Computed values

formula; space group; case; method; remark; result
polar orthorhombic (Pca21) Hf0.5Zr0.5O2 with Al on 6.25% of the cation sites and Ta on 6.25% of the cation sites; -; (001) film at 0% biaxial strain, one quasi-random Hf14Zr14Al2Ta2O64 cell; r2SCAN+rVV10; not checked against measurements; "unit-cell parameter a 5.252 angstrom; unit-cell edge b 4.998 angstrom; cell parameter c 5.039 angstrom"
HfO2 with the monoclinic P21/c structure, Sc acceptors on 6.25% of the cation sublattice, O-site vacancies (1.56%) providing charge compensation; -; clamped to the polar phase's (001) plane at +3% biaxial strain, in its own lowest orientation, one quasi-random Hf30Sc2O63 cell; PBEsol; not checked against measurements; energy above the polar Pca2_1 film -124.7 meV per formula unit
step Rh(acac)(CO)2* → Rh(CH3C(O)CHC(CH2)O)(CO)2* + H* on the (211) surface of rhodium precovered with 7.3 CO species per square nanometre; -; 1.78 nm² cell, acac: acetylacetonate; harmonic transition-state theory on optB88-vdW//rev-vdW-DF2; "the same calculation in rev-vdW-DF2 missed its lab check on clean surfaces' barriers; the barrier may be too high, as the path starts above the reactants' lowest state; may be too fast, as any rise to the separated fragments isn't counted"; "log10(k1/s⁻¹), forward step, T = 200 °C 5.0; log10(k1/s⁻¹), forward step, T = 300 °C 6.2; log10(k1/s⁻¹), forward step, T = 400 °C 7.1; log10 of the reactive sticking coefficient at 300 °C, neglecting site blocking by the layer 0.0"
TiO2; P42/mnm; rutile-type structure, in tension along [110], other stresses relaxed; RPBE; "the same calculation in r2SCAN missed its lab check; in r2SCAN an instability sets in before the peak"; ideal tensile strength σ_ideal at the first Cauchy stress maximum 21.7 GPa
α-cristobalite SiO2(101) slab terminated by 4.9 single Si–OH groups per nm² of surface; -; "etch step (*NH)2(*O)SiF + CH3F(g) → (*NH)2SiF2 + *OCH3 (CH3F breaking the Si-O back bond; NH in place of two of the site's O neighbours), 1.63 nm² cell"; r2SCAN+rVV10; -; "length of the newly formed Si–F bond in the product 1.59 angstrom; length of the newly formed O–C bond in the product 1.44 angstrom"
HfZrO4; No. 65; Na replacing Zr; r²SCAN; this charge state isn't settled; Q_Bader(Na), q = +1 0.87 e
subsurface interstitial N under the Cu(111) surface; -; the most weakly bound atom of an adsorbed layer of 9.9 N atoms/nm² (5 per cell), with the others left on the surface, most stable site up to 2.15 Å deep; rev-vdW-DF2; "the layer reconstructs the surface, and other reconstructions may be lower; metastable, as a structure with a displaced host atom lies over 1 eV lower"; "signed vertical distance of N above the clean slab's top atoms -0.90 angstrom; r(N–nearest Cu) 1.87 angstrom; distance d_N–N to the nearest neighbouring N of the overlayer 3.48 angstrom; QTAIM charge of N -1.14 e"
clean (010) face of orthorhombic NiSi (Pnma, shortest axis b); -; Si atom (bonded to O and 3 C) of intact adsorbed SiMe3(OH), coverage 0.89 per nm²; r2SCAN ΔSCF on r2SCAN+rVV10 geometries; "its lab check passed, but had no case like this; the thin slab distorts; the surface is metastable, as it has a lower form; the hole is probably overscreened in this small cell"; "BE(Si 2p3/2) relative to the Fermi edge with single-line experimental calibration 102.02 eV; Si 2p3/2 BE shift from the substrate signal 2.46 eV; screening component of the substrate-referenced silicon 2p3/2 binding-energy shift 2.01 eV"
non-crystalline In-Zn oxide of metal composition In:Zn = 1:5; -; "O atom (bonded to 2 In and 2 Zn; to 2 In and 1 Zn without the defect; 2.39 Å from the defect) at interstitial H (charge -1; as H on metal; nearest metals Zn at 1.7 Å, In at 1.9 Å, In at 2.8 Å, Zn at 2.8 Å and Zn at 2.9 Å)"; LAK on r2SCAN geometries; "such values missed their lab check; a learned potential made the glass; usually not the lowest form at this charge"; ¹⁷O C_Q -4.42 MHz
gas-phase dissociative ionization e⁻ + Zr(NH2)3(NMe2) → Zr(NH2)3 + NMe2⁺ (rearranged) + 2 e⁻; -; -; ωB97M-V//ωB97X-D3(BJ); not checked against measurements; thermodynamic threshold (T = 0 K) 9.48 eV
C-doped AlAs (F-43m, 6.8×10²⁰ cm⁻³, 3.12% of Al sites substituted); -; periodic array of neutral dopants, at the undoped r2SCAN lattice, no spin-orbit coupling; LAK on r2SCAN geometries; not checked against measurements; "VBM shift upon doping, with host-core alignment 0.023 eV; remaining spectral weight at the top of the valence band 97 %; carbon character of the valence band edge 0.6 %; energy of the minority-spin valence band edge relative to the majority-spin edge 0.017 eV; doping-induced conduction band edge shift (aligned at the host cores) -0.024 eV; Bloch spectral weight of the CB edge 91 %"
amorphous In-Ga-Zn oxide (In:Ga:Zn = 5:1:6); -; Zn atom (bonded to 4 O at 1.92 to 2.11 Å), defect-free, quenched sample 5; r2SCAN with semicore states; "such values missed their lab check; a learned potential made the glass"; C_Q(⁶⁷Zn) 32.0 MHz
monoclinic ZrO2; -; complex of Sc replacing Zr and Sc replacing Zr, charge -1, spin 1/2, about C1 symmetry, nucleus: Sc with 7 O at 2.06 to 2.27 Å, part of the defect, 2.15 Å from the atom with the most spin; DD-PBE0 on HSE06 geometries; "not checked against measurements; this charge is never the stable one"; e²qQ/h of ⁴⁵Sc -4.35 MHz
GaP(001) 2×2 surface under H coverage; -; "reaction Ga(C2H5)3(g) + H* → Ga(C2H5)2* + C2H6(g) (exchange with a surface group; the molecule's C atom bonds to the surface group's H atom, and the rest of the molecule stays on the surface) at a surface P atom, one H on each dimer, 1.18 nm² cell"; RPBE//r2SCAN+rVV10; "not checked against measurements; includes a rearrangement after desorption"; ΔE‡_overall, largest rise from any state to a subsequent one, desorption step included 0.95 eV
SiO2/Si0.75Ge0.25(001) stack with the Si0.75Ge0.25 coherently strained to silicon; -; "O atom (bonded to 2 Si at 1.62 Å with an angle of 148°; 2.4 Å from the defect's centre; 5.5 Å into the amorphous SiO2 from the other interface) at an O vacancy (charge 0; 4.5 Å into the amorphous SiO2 from the interface) in a stack"; r2SCAN ΔSCF on HSE06 geometries; "atoms' shifts narrowly missed their lab check; one small model of the interface; the alloy is an ordered stand-in"; O 1s binding energy shift with respect to the same atom without the defect -0.11 eV
ZrN; No. 225; boron trapped by the zirconium vacancy, B next to 3 N, including the vacancy's formation, B taken from α-rhombohedral B, removed Zr referred to the pure element; PBEsol on rescaled r2SCAN geometries; not checked against measurements; dissolution energy neglecting zero-point vibrations 4.90 eV
Al vacancy near the interface of SiO2 on the polar faces of Al0.25Ga0.75N; -; 3.1 Å into the Al0.25Ga0.75N from interface 1, the metal face, (0001), of Al0.25Ga0.75N against SiO2, at a site bonded to 4 N; HSE06; "one site in one model; the defect moves or rebonds away from this site; not converged with the cell's size; an unsure charge correction; this method missed its lab check; includes rebonding"; "ET,vert(+4→+3) − EV(Al0.25Ga0.75N) 1.24 eV; reorganization energy in the final charge state, q = +4 → +3 0.97 eV; ET,vert(+3→+4) − EV(Al0.25Ga0.75N) -0.58 eV; reorganization energy in the final charge state, q = +3 → +4 0.85 eV; mass-weighted displacement ΔQ between charge states +4 and +3 5.3 amu^½ Å"
bare AlN(10-10); -; C atom (bonded to 2 H and C, and to Al of the surface) of intact adsorbed AlEt3, coverage 1.08 per nm²; r2SCAN ΔSCF on r2SCAN+rVV10 geometries; "its lab check passed, but had no case like this; partly dissociated, with a bond stretched by over 18%; at best metastable, as a reacted form is lower"; C 1s core ionization energy (relative to the vacuum level of the surface with no adsorbate, calibrated using one experimental peak) 289.24 eV
aqueous cleavage of the Ge-Si bond of GeH2-Si on an edge of a ten-atom cage cut from silicon and capped with H, as on a (100) face, with Si elsewhere (a cluster model of SiGe) by OH⁻; -; 3 further explicit waters, etchant at 1 mol/L, direct path with no adduct; PBE0-D3(BJ)/SMD//B3LYP-D4; this method missed its lab check; "reactant-complex free energy at 25 °C, referenced to the free reactants 30.5 kJ/mol; Gibbs free energy of the intermediate (bond cleaved, new group on the central atom) relative to the separated reactants at 25 °C 86.3 kJ/mol; G(TS2) − G(separated reactants) for H transfer at 25 °C 114.0 kJ/mol; ΔG(separated reactants → product complex) at 25 °C 60.6 kJ/mol"
non-crystalline In2O3; -; "In atom (with a share of the trapped electrons; neighbours O at 2.11, 2.12, 2.15 and 2.35 Å; nearest metal In at 3.05 Å; 4.42 Å from the defect) at interstitial H (charge -1; as a hydroxyl; nearest metals In at 2.6 Å, In at 2.7 Å, In at 2.8 Å, In at 2.8 Å and In at 2.9 Å)"; r2SCAN ΔSCF; "not checked against measurements; a learned potential made the glass; metals trap two of the electrons, and in HSE06 such forms are almost never as stable as charge +1; includes a lasting rearrangement of the glass; without the cell's charged background, about 0.2 eV higher per unit of positive charge"; XPS chemical shift ΔEb of the In 3d level relative to its mean in the defect-free film -0.04 eV
GaN(0001) (0.75 ML OH + 0.25 ML H2O, occupying all Ga top sites); -; etch step *Ga + *OH + HF(g) + HF(g) → *Ga-F + HF(g) + H2O(g) (HF turning OH into H2O, with a second HF as the proton's relay), 1.05 nm² cell; r2SCAN+rVV10; "the polar slab has an unscreened field; the surface is metastable, as it has a lower form"; reaction ZPE change, ΔZPE_rxn (separated products minus separated reactants) 0.01 eV
a-HfO2 (6.7 OH/nm²); -; N atom (bonded to 2 C and Si) of intact adsorbed SiH2(NMe2)2, coverage 0.84 per nm²; PBEsol ΔSCF on r2SCAN+rVV10 geometries; "its lab check passed, but had no case like this; one small patch, and a learned potential made the glass"; N 1s core ionization energy (relative to the vacuum level of the surface with no adsorbate, calibrated using one experimental peak) 403.47 eV
non-crystalline In-Zn oxide of metal composition In:Zn = 2:1; -; O atom (bonded to 2 In and 2 Zn at 1.89 to 2.18 Å), defect-free, quenched sample 5; LAK on r2SCAN geometries; "such values missed their lab check; a learned potential made the glass; the sign means little, as η is near 1"; ¹⁷O C_Q 1.79 MHz
pristine GaAs(110); -; "etch step (*As)2(*AsH)GaF → the surface without it + GaF(g) (GaF leaving; once the site has reacted with 1 HF), 1.35 nm² cell"; r2SCAN+rVV10; "a structure isn't fully relaxed; it's only for a move to another site; the saddle may be that of another motion; so low a frequency is only rough"; lower bound on the imaginary frequency of the transition state 124 cm-1
adsorbate-free (1-102) surface of alpha-phase Al2O3; -; "etch step *OH + *OH → *O + H2O(g) (H2O forming from OH and a neighbouring OH; once the site has reacted with 2 HBr), 1.22 nm² cell"; HSE06-D3(BJ)//r2SCAN+rVV10; -; "calculated electronic gap of the thin slab model at the TS geometry, counting surface states 4.86 eV; calculated electronic band gap of the thin slab model at the end of the step, including surface states, with any evolved gas removed 4.55 eV; vacuum-aligned highest occupied level of the product slab, free of gaseous products -7.07 eV; E_LUMO of the reacted slab (E_vac = 0, any gas product removed) -2.52 eV"
Ni2Al3; No. 164; Rh diffusing by the vacancy mechanism, on Ni's site, paired with a vacancy of Ni; optB86b-vdW on r2SCAN geometries; not checked against measurements; vacancy–solute binding energy, positive for attraction 0.04 eV
amorphous In-Ga-Zn oxide (In:Ga:Zn = 3:1:1); -; "O atom (bonded to 3 In and 1 Zn; 2.76 Å from the defect) at an O vacancy (charge +2; the missing O was bonded to 3 In; nearest metals In at 2.2 Å, In at 2.5 Å, In at 3.1 Å, Ga at 3.5 Å and In at 3.5 Å)"; r²SCAN; "such values missed their lab check; a learned potential made the glass"; "¹⁷O C_Q 3.77 MHz; η (EFG) 0.26"
Ti2CN; No. 141; migration of the O interstitial, at rest O takes a site of N and pushes that atom out, in the fastest direction, along [001], under 1 bar each of H2O and H2, as if the solution stayed dilute and no compound formed; r2SCAN+rVV10 + harmonic transition-state theory on rescaled r2SCAN geometries and vibrations; "not checked against measurements; the lowest interstitial has a host atom off its site, which may take a high barrier to reach; in the undisturbed crystal it would dissolve less, bind to vacancies much more strongly and perhaps move faster; reaching this path from the most stable site may cost more"; "log₁₀ of the permeability Φ (atoms m⁻¹ s⁻¹) at 100 °C -44.1; log₁₀ of the permeability Φ (atoms m⁻¹ s⁻¹) at 400 °C -15.6; log₁₀ of the permeability Φ (atoms m⁻¹ s⁻¹) at 800 °C -2.2"
surface reaction cyclo[CH2CH2CH2CHCH](ads) → cyclo[CH2CH2CHCHCH](ads) + H(ads) on RuAl(110) with mixed Al/Ru termination; -; -; rev-vdW-DF2; -; "dTS(C-H), breaking bond 1.48 angstrom; TS imaginary mode frequency with a frozen slab (absolute value) 726 cm-1; total net Bader charge of the adsorbed species in the TS geometry -0.39 e; ZPE correction to the forward barrier -0.13 eV"
sinoite (Si2N2O); -; Cr replacing Si, charge +1, spin 1/2, about C1 symmetry, nucleus: Si with 1 O at 1.61 Å and 3 N at 1.71 to 1.76 Å, 3.07 Å from the atom with the most spin; DD-PBE0 on HSE06 geometries; -; Voronoi spin population of the atom 0.003 electrons
substitutional nitrogen (N_O) near the interface in an amorphous Al2O3-on-InGaZn4O7 stack, both layers amorphous; -; 0.0 Å into the amorphous Al2O3 from interface 1, at a site bonded to 2 Al + 2 Zn; r²SCAN; "one site in one model; not converged with the cell's size; the same calculation in HSE06 missed its lab check"; defect effective U parameter centered on charge state 0 -0.16 eV
4H-SiC with SiO2 films on its polar faces; -; "Si atom (bonded to 3 C at 1.90 to 1.96 Å and 1 Si at 2.49 Å; 1.9 Å from the defect's centre; 6.4 Å into the 4H-SiC from the interface at the C face (000-1) of 4H-SiC) at a C vacancy (charge -2; 6.4 Å into the 4H-SiC from the interface at the Si face (0001) of 4H-SiC) in a stack"; HSE06 ΔSCF; "atoms' shifts narrowly missed their lab check; one small model of the interface; the frozen core made Si's shifts 12% too large in test molecules"; Si 2p binding energy shift with respect to the same atom without the defect -1.79 eV